Simulation summary

C₁₂H₁₆CaCl₂N₄O₄ (space group C2/c) | r²SCAN+rVV10 | ⟨V_Bader⟩(Ca): 12.4 Å³ | ⟨V_Bader⟩(C): 9.1 Å³ | ⟨V_Bader⟩(O): 18.9 Å³ | ⟨V_Bader⟩(N): 16.0 Å³ | ⟨V_Bader⟩(H): 4.4 Å³ | ⟨V_Bader⟩(Cl): 34.9 Å³
Pd8Sn2Te (space group I4/mmm) | r2SCAN meta-GGA | ⟨V_Bader⟩(Pd): 16.8 Å³ | ⟨V_Bader⟩(Sn): 15.8 Å³ | ⟨V_Bader⟩(Te): 21.1 Å³